Compound  Case  Method  Remark  Result
α-cristobalite SiO$_{2}$(101) with 4.9 Q3 silanols (single Si-OH) per nm²  reaction O-VOCl2* + H → O-VOCl* + HCl (ligand's removal by a hydrogen atom; following O-H* + VOCl3 → O-VOCl2* + HCl; the grafted V is bonded to one O of the surface), 1.63 nm² simulation cell  ωB97M-V//r2SCAN+rVV10  not checked against measurements  activation energy with respect to the adsorbed reactant 0.12 eV; saddle-point energy relative to the separated reactants 0.17 eV; activation energy of the reverse reaction starting from the adsorbed products 2.71 eV; overall activation energy, largest rise from any state to a later one, with desorption included 0.36 eV
α-Al$_{2}$O$_{3}$(0001) hydroxylated to 15.3 bridging OH/nm²  reaction O-H* + O-Al(OMe)2* → (O)2Al(OMe)* + MeOH (later ligand exchange; following O-H* + Al(OMe)3 → O-Al(OMe)2* + MeOH; the grafted Al is bonded to one O and two OH of the surface), computational cell spanning 1.37 nm^2  HSE06-D3(BJ)//r2SCAN+rVV10  r2SCAN+rVV10 missed its lab check on barriers  activation energy E$_{a}$ 0.38 eV; E$_{a}$,rev (from adsorbed products) 0.59 eV; overall activation energy (maximum energy increase from any state to any later state, including desorption) 0.72 eV
otherwise clean, 2×1-reconstructed (001) face of silicon with rebonded steps of type SB  reaction Cl* + H* → HCl(g) (recombinative desorption) at the two atoms of the upper terrace's last dimer (Ge-Cl and Ge-H), 4.73 nm² simulation cell  rev-vdW-DF2//r2SCAN+rVV10  r2SCAN+rVV10 missed its lab check on barriers; a structure isn't fully relaxed; the saddle may be that of another motion; the steps were kept buckled, though a level form with spins is lower in some methods  barrier height 1.53 eV; activation energy of the reverse reaction starting from the adsorbed products 0.11 eV; overall activation energy, largest rise from any state to a later one, with desorption included 1.60 eV
amorphous Si$_{2}$N$_{2}$O surface with 1.7 NH$_{2}$/nm², 3.4 OH/nm² and 3.4 NH/nm²  etch step (*NH)2(*O)SiF + HF(g) + NH3(g) → (*NH)2SiF2 + *OH + NH3(g) (HF breaking the Si-O back bond, with NH3 as the proton's relay), on the Si atom starting with Si–F (1.59 Å), Si–O (1.64 Å) and Si–N (1.69, 1.71 Å) bonds, rupture of the 1.64 Å bond, 1.18 nm² per cell  rev-vdW-DF2//r2SCAN+rVV10  r2SCAN+rVV10 missed its lab check on barriers; a proton is already shared or passed in the adsorbed state; its edge-sharing tetrahedra may be unusually reactive; one patch of a glass that a learned potential made; one site of one small amorphous model; the surface is metastable, as it has a lower form  reaction barrier measured from the adsorbed initial state 1.15 eV
hydroxylated monoclinic HfO$_{2}$(-111) surface bearing 2.3 terminal OH and 2.3 bridging OH per nm²  reaction O-TaCl4* + H2O → O-TaCl3(OH)* + HCl (co-reactant's ligand exchange; following O-H* + TaCl5 → O-TaCl4* + HCl; the grafted Ta is bonded to two O of the surface), computational cell spanning 1.31 nm^2  rev-vdW-DF2//r2SCAN+rVV10  r2SCAN+rVV10 missed its lab check on barriers; a higher saddle may lie on the way; the barrier may be largely the molecule's release from another site; the products lie above the transition state; the reference surface relaxed to a lower form; the saddle covers only part of the step; the surface rearranged as it relaxed  ΔE‡ relative to the adsorbed reactants 1.10 eV; relative energy of the TS (separated reactants = 0) -0.23 eV; overall activation energy (maximum energy increase from any state to any later state, including desorption) 1.46 eV
adsorbate-free GaN(11-20)  reaction B(C2H5)3(g) → B(C2H5)2* + C2H5* (dissociative adsorption; B(C2H5)2 goes to the N atom and C2H5 to the Ga atom) at two bonded surface atoms (bare Ga and bare N), computational cell spanning 1.14 nm^2  r2SCAN+rVV10  this method missed its lab check on barriers  ΔE‡ relative to the adsorbed reactants 0.45 eV; relative energy of the TS (separated reactants = 0) -1.39 eV; reverse barrier 1.09 eV; maximum cumulative rise in energy from any state to a later one on the reaction profile, net of any dips 0.45 eV
β-Si$_{3}$N$_{4}$(0001) (NH$_{2}$: 6.0/nm², NH: 6.0/nm²)  reaction N-H* + B(NMe2)3 → N-B(NMe2)2* + HNMe2 (first ligand exchange), computational cell spanning 1.50 nm^2  r2SCAN+rVV10  this method missed its lab check on barriers  ΔE‡ relative to the adsorbed reactants 2.13 eV; relative energy of the TS (separated reactants = 0) 1.33 eV; E$_{a}$,rev (from adsorbed products) 1.75 eV; overall activation energy (maximum energy increase from any state to any later state, including desorption) 2.13 eV
hydroxylated wurtzite ZnO(0001), with 5.6 bridging OH per nm²  reaction OH* + MeOH → OMe* + H2O (surface group's replacement), 1.08 nm² cell  HSE06-D3(BJ)//r2SCAN+rVV10  not checked against measurements; a barrierless path may exist; the polar slab has an unscreened field; the product isn't quite the equation's; the saddle may be that of another motion  activation energy with respect to the adsorbed reactant 0.01 eV; saddle-point energy relative to the separated reactants -0.96 eV; activation energy of the reverse reaction starting from the adsorbed products 0.32 eV; overall activation energy, largest rise from any state to a later one, with desorption included 1.31 eV